compound  symmetry  system  method  work function [eV]
PdSnSe<sub>2</sub>  C2/m  (20-1)-oriented surface  r²SCAN+rVV10  4.47
HfW2  I4/mmm  (110) surface  r2SCAN meta-GGA  4.56
Nb<sub>6</sub>FeRh  Pm-3  (210)-oriented surface  r2SCAN meta-GGA  4.05
Zr3Co4Ge4  Immm  (110) surface  r2SCAN meta-GGA  3.79